formula	space group	system	method	result
Sc5HfZn6	Cmmm	(010) surface, 14.0 Å film	HSE06 hybrid DFT	work function 3.86 eV
potassium astatide(110) surface	Fm-3m, no. 225	slab thickness = 12.7 Å	DFT (PBEsol)	electron affinity 2.35 eV